First-principles data

HSE06 run on Hf₂NbS₅Te (space group No. 156) finished: calculated energy band gap = 0.00 eV
PBEsol run on MgNiO₆Sn₂ (space group No. 146), treated as non-magnetic finished: relative energy E_rel (FM-initialized state taken as zero) = 805.8 meV per Ni atom
PET-OMat-S (machine-learned potential) run on Fe₂Hf (space group No. 227), using the HfMo₂ cell parameters finished: lowest optical-branch frequency at the BZ center (negative for an imaginary mode) = -86.37 cm-1
r2SCAN+D3(BJ) run on AsClTe (space group No. 156) finished: average volume per atom = 26.7 Å³ per atom
Stillinger-Weber (force field) run on Hg4SSe2Te (space group I-42m) finished: transverse sound velocity vt of the polycrystalline aggregate = 1.506 km s⁻¹, Debye temperature ΘD from the average sound velocity = 164.7 K
PBEsol+SOC run on CrPtRuV (space group No. 47) finished: electronic DOS in a window of about ±0.2 eV centered on the Fermi energy = 1.012 states/eV per atom
r2SCAN run on Co₈Cr₂GaIn₅ (space group No. 139) finished: total magnetic moment per atom = 0.64 Bohr magnetons per atom
r2SCAN run on BaCaO₆ScTi (space group No. 216), using the BaSrScTiO₆ cell parameters finished: electronic DOS in a window of about ±0.2 eV centered on the Fermi energy = 0.579 states/eV per atom
GLLB-SC run on beta-Li₃N (space group No. 194), +4.5% [112̄0]/[11̄00] shear strain finished: electron effective mass m* = 0.43 m_e
MACE-MPA-0 (machine-learned potential) run on Nb10W (space group C2/m) finished: G_VRH = 31.17 GPa, modulus of elasticity (Hill average) = 88.52 GPa, Poisson's ratio (Voigt–Reuss–Hill average) = 0.420, longitudinal acoustic velocity (polycrystalline average) = 4.917 km s⁻¹, transverse sound velocity vt of the polycrystalline aggregate = 1.829 km s⁻¹, Debye temperature ΘD from the average sound velocity = 235.7 K
r2SCAN run on Sr3CoN3 (space group Cmcm) (remark: doubtful) finished: reciprocal of the direction-averaged inverse hole effective mass = 1.227 m_e
SevenNet-0 (machine-learned potential) run on LaPd5 (space group F-43m) (remark: without LO-TO splitting) finished: top zone-centre optical mode = 259 cm-1
optB86b-vdW run on Ru₇Ta (space group No. 225) (remark: doubtful: it includes the strain energy of another functional's geometry) finished: formation energy from the elements = -0.03 eV per atom
r2SCAN run on BaLaTi2O6 (space group P4/mmm), at 20 GPa finished: ΔV/V0 = -8.403 %
vdW-DF2 run on Ca3SiO (space group Pnma), -0.75% uniaxial strain along [100] finished: elastic strain energy = 0.404 meV per atom, stress along the uniaxial loading direction (positive for tension) = -0.742 GPa
HISS run on Co₅Zr (space group No. 216) finished: electronic DOS in a window of about ±0.2 eV centered on the Fermi energy = 0.466 states/eV per atom, spin polarisation in the vicinity of the Fermi level = -1.87 %, largest local magnetic moment (spin contribution) = 1.981 μB